| compound | case | method | remark | shortest adsorbate–surface Pt–O distance [Å] | shortest adsorbate–surface C–Ga distance [Å] | largest change in Pt-C bond length on adsorption [Å] | largest C-C bond length change, adsorbed minus free molecule [Å] | largest change in C-H bond length on adsorption [Å] |
|---|---|---|---|---|---|---|---|---|
| Pt(MeCp)Me3 adsorbed on bare β-Ga2O3(010) | coverage 0.73 per nm², intact | r2SCAN+rVV10 | partly dissociated, with a bond stretched by over 18%; the surface is metastable, as it has a lower form | 2.23 | 2.02 | 1.607 | -0.052 | 0.016 |